Computed values

| Compound | System | Method | Remark | Surface stress σs parallel to the 5.04 Å side of the cell (+ tensile, − compressive) [N/m] | Surface stress σs perpendicular to the 5.04 Å cell vector (negative if compressive) [N/m] | Absolute shear surface stress along the 5.04 Å lattice vector [N/m] |
|---|---|---|---|---|---|---|
| free-standing HfO₂ slab (parent phase: polar orthorhombic Pca21, orientation: (110), cation layers: 8) | polar axis c, with 1 × (O replaced by 2 F) on each face per 36 Å² cell | r2SCAN+rVV10 | not checked against measurements | -1.60 | 1.22 | 0.01 |